DFT results

With PBE0-D3(BJ)//ωB97X-D3(BJ), we obtain for the gas-phase dissociative ionization e⁻ + GaMe3(PMe3) → GaMe2(PMe3)⁺ + CH3 + 2 e⁻ (remark: not checked against measurements) a thermochemical threshold energy at 0 K of 7.75 eV.
Calculations on an O atom (bonded to 1 In, 1 Ga and 2 Zn; 2.56 Å from the defect) at an O vacancy (charge +2; the missing O was bonded to 1 In and 2 Zn; nearest metals Zn at 1.9 Å, Zn at 2.3 Å, In at 2.4 Å, Zn at 3.3 Å and In at 3.3 Å) in amorphous InGaZnO₄ generated with a cooling rate of 270 K/ps with LAK on r2SCAN geometries (remark: such values missed their lab check; a learned potential made the glass) yield a quadrupole coupling C_Q of ¹⁷O of 3.23 MHz.
Calculations on Ca_Ga–V_N in wurtzite gallium nitride (net spin 0 μB at charge +2 and 1 μB at charge +1) with DFT (r2SCAN) yield a mass-weighted displacement ΔQ between the charge states (+2/+1) of 3.88 amu^½ Å and a largest displacement of an atom between the charge states (+2/+1) of 0.26 Å.
With DFT (PBEsol), we obtain for perovskite KTaO3 ((001) film at +1% biaxial strain, space group Amm2, pseudocubic axes a ≤ b) (remark: the same calculation in PBEsol on the r2SCAN+rVV10 structure missed its lab check) an optical permittivity along a of 5.29, an optical permittivity along b of 5.29 and an optical permittivity along c of 5.41.
With r2SCAN+rVV10, we obtain for a surface O atom (bonded to Si, and to Si of the adsorbate; level with the adsorbate-free surface's top heavy atom) beside the adsorbed product of the step O-SiMe2(NMe2)* + H → O-SiMe(NMe2)(CH2)* + H2 (earlier: SiMe2(NMe2)2 binds at O-H and loses NMe2 as HNMe2) on α-cristobalite SiO₂(101) slab with single (Q3) silanols at a coverage of 4.9 nm⁻² (coverage 0.61 per nm²) (remark: the product may have lower forms) a bond length O-Si of 1.61 Å and a bond length O-Si (to the adsorbate) of 1.64 Å.
With binary-encounter-Bethe (BEB) theory on Hartree-Fock orbitals with an ωB97M-V threshold, we obtain for gaseous ZrF2(NMe2) (name: (dimethylamido)difluorozirconium) (remark: not checked against measurements; Hartree-Fock's electronic state may differ from DFT's) an electron-impact ionization rate coefficient (Maxwellian electrons, kT = 2 eV) of 7.1e-16 m³/s, an electron-impact ionization rate coefficient (Maxwellian electrons, kT = 3 eV) of 3.6e-15 m³/s, an electron-impact ionization rate coefficient (Maxwellian electrons, kT = 5 eV) of 1.8e-14 m³/s and an electron-impact ionization rate coefficient (Maxwellian electrons, kT = 10 eV) of 8.6e-14 m³/s.
Calculations on the reaction SiH3(g) + Cl* → SiH3Cl(g) (abstraction by a radical) at a surface Si atom on Si(001)-(2×1):Cl (2.36 nm² cell) with r2SCAN+rVV10 (remark: this method missed its lab check on barriers; a barrierless path may exist) yield an activation barrier (from the adsorbed state) of 0.12 eV, a transition-state energy (relative to the separated reactants) of -0.01 eV, a reverse barrier (from the adsorbed products) of 0.72 eV and an overall barrier (largest rise from any state to a later one, desorption included) of 0.25 eV.
With HSE06 (relaxed in HSE06), we obtain for V_O in a-In-Ga-Zn-O (In:Ga:Zn = 1:4:1) (174-atom sample no. 3) (remark: a learned potential made the glass; not checked against measurements; the RPA puts such levels lower in energy) a transition level below conduction band (+2/0, between each charge's most stable site) of 0.18 eV.
With r2SCAN+rVV10, we obtain for (101̄0)-oriented wurtzite ZnO with 0.7 HCl/nm² adsorbed on a previously adsorbate-free surface (1.34 nm² cell) (remark: from a provisional projection) a mean H-O ICOHP (added H bonded to 1 O) of -9.32 eV and a mean H-O bond order ICOBI (added H bonded to 1 O) of 0.79.
Calculations on a Si dangling bond (backed by three Si, a model of the Pb1 centre) near the interface of Si(001)/Si₄O₅N₂ interface (1.1 Å into the Si from interface 2) with HISS (remark: one site in one model; shallow levels aren't counted) yield a stable charge with the Fermi level at the VBM of Si of 1 e and a stable charge with the Fermi level at the CBM of Si of 0.00 e.
With HISS, we obtain for the point defect Taᵢ in monoclinic hafnium oxide (net spin 1 μB at charge +2 and 0 μB at charge +1) (remark: such values missed their lab check) a relaxation energy (charge +2, from the geometry of charge +1) of 0.82 eV, a Huang Rhys factor (charge +2, from the geometry of charge +1) of 23, an effective phonon energy (charge +2, along the +2/+1 configuration coordinate) of 27 meV, a relaxation energy (charge +1, from the geometry of charge +2) of 0.77 eV, a Huang Rhys factor (charge +1, from the geometry of charge +2) of 22 and an effective phonon energy (charge +1, along the +2/+1 configuration coordinate) of 26 meV.
With DFT (PBEsol), we obtain for NbNiAs in Pnma (r2SCAN structure, axes b < a < c) a product ρλ of resistivity and mean free path (constant mean free path, along a) of 45.0 ×10⁻¹⁶ Ω m², a product ρλ of resistivity and mean free path (constant mean free path, along b) of 50.5 ×10⁻¹⁶ Ω m², a product ρλ of resistivity and mean free path (constant mean free path, along c) of 43.4 ×10⁻¹⁶ Ω m² and a product ρλ of resistivity and mean free path (constant mean free path, from the conductivity's mean over directions) of 46.1 ×10⁻¹⁶ Ω m².
Calculations on the reaction N-H* + SiH4 → N-SiH3* + H2 (first ligand exchange) on β-Si₃N₄(0001) with 6.0 surface NH₂ and 6.0 surface NH species per square nanometre (1.50 nm² cell) with rev-vdW-DF2//r2SCAN+rVV10 (remark: not checked against measurements) yield an adsorption energy before reaction (negative if bound) of -0.18 eV, a reaction energy (from the separated reactants to the separated products) of -0.55 eV, a reaction energy (from the separated reactants to the adsorbed products, before desorption) of -0.61 eV and a desorption energy of the gaseous product of 0.06 eV.
With ωB97M-V//ωB97X-D3(BJ), we obtain for the gas-phase ion-pair formation e⁻ + (COF)2 → OCFCO⁺ + F⁻ + e⁻ (parent molecule: oxalyl fluoride) (remark: not checked against measurements) a thermochemical threshold energy at 0 K of 10.38 eV.
With harmonic transition-state theory on rev-vdW-DF2, we obtain for the elementary step CH₃CH₂OH* + Br* → CH₃CH₂O* + HBr* on Mo(110) (remark: this method missed its lab check on barriers) a log10 of the forward rate constant in s⁻¹ (200 °C, per site at unit coverages) of 0.4, a log10 of the forward rate constant in s⁻¹ (300 °C, per site at unit coverages) of 2.6, a log10 of the forward rate constant in s⁻¹ (400 °C, per site at unit coverages) of 4.1 and a log10 of the backward rate constant in s⁻¹ (300 °C, per site at unit coverages) of 9.5.
With rev-vdW-DF2, we obtain for CHCHCH adsorbed on Si-terminated tetragonal WSi2(112) a net Bader charge on the adsorbate of -1.59 e, a work function change on adsorption (one adsorbate per 1.24 nm²) of -0.23 eV and a highest harmonic wavenumber of the adsorbate of 3044 cm-1.
Calculations on an isolated neutral Li–V atom pair (lowest electronic state found, the interaction energy over the bare nuclei's repulsion) with scalar-relativistic r2SCAN (remark: not checked against measurements) yield a screening function (0.3 Å apart) of 0.210, a screening function (0.35 Å apart) of 0.168, a screening function (0.4 Å apart) of 0.136 and a screening function (0.45 Å apart) of 0.111.
Calculations on the gas-phase protolysis Ir(MeCp)(cod) + CH3OH → Ir(CH3O)(cod) + MeCpH (MeCpH: 1-methylcyclopentadiene, cod: 1,5-cyclooctadiene) with r2SCAN-D4//ωB97X-D3(BJ) (remark: the same calculation in ωB97M-V missed its lab check on activation energies; the saddle lies below the separated products; part of the path wasn't followed, so the barrier may be higher) yield an activation enthalpy at 298 K (from separated reactants, singlet path) of 70.9 kJ/mol.
Calculations on the point defect Cl_O in alpha-tin monoxide with r2SCAN+rVV10 yield a distance from the Cl atom to its nearest neighbour, Sn (charge +1) of 2.54 Å and a displacement of the Cl atom from the lattice site (charge +1) of 0.73 Å.
With rev-vdW-DF2, we obtain for the band of the Hf-Cl stretch of Cl bonded to Hf (the lower in wavenumber of 2 such; one mode per cell) at the reacting site after the step O-H* + HfCl4 → O-HfCl3* + HCl on Ge(100)-(2×1) with coadsorbed OH and H (one pair per dimer, all OH along one edge of the dimer row) (1.3 nm² cell) (remark: not checked against measurements; the product may have lower forms) an infrared intensity (per cell, field normal to the surface) of 1.3 km/mol.
Calculations on *AlH(CH₃)₂Br → *Al(CH₃)₂Br + *H on the Al/Sc-terminated Al₃Sc(111) facet with r2SCAN+rVV10//rev-vdW-DF2 (remark: this method puts whole depositions too far uphill) yield a reaction energy (each species adsorbed separately) of -0.28 eV.
With r2SCAN ΔSCF, we obtain for an O atom (neighbours In at 2.07 Å (which has 5 O), In at 2.19 Å (5 O), In at 2.29 Å (5 O), In at 2.43 Å (6 O); 3.05 Å from the defect) at an O vacancy holding one H (charge -1; as H on metal; the missing O was bonded to 4 In; nearest metals In at 1.7 Å, In at 1.9 Å, In at 2.2 Å, In at 3.1 Å and In at 3.7 Å) in amorphous oxide with a metal composition of In:Ga:Zn = 10:1:1 (remark: not checked against measurements; a learned potential made the glass; it may ionize in a larger cell; metals trap two of the electrons, and in HSE06 such forms are almost never as stable as charge +1; without the cell's charged background, about 0.2 eV higher per unit of positive charge) a core-level O 1s binding-energy shift (relative to its element's mean in the defect-free film) of 0.13 eV.
With PBEsol + a wind-force scattering model, we obtain for the vacancy-mediated Al self-diffusion jump in Al3 Ir1 in #194 (2.64 Å jump with fractional vector 0, 0, 0.34, from the 4f Al site to an equivalent one) (remark: the same calculation in r2SCAN missed its lab check; the lattice has imaginary phonons in one or more functionals; the scattering model may not suit this case; its sign is often wrong in transition metals) an electron-wind coefficient K, the wind's effective charge times the resistivity (negative if pushed along the electron flow) (current along the jump) of -179 μΩ cm.
Calculations on gaseous AlBrI (name: bromoiodoaluminium) with ωB97M-V without VV10//ωB97X-D3(BJ) yield a dipole moment of 1.42 D.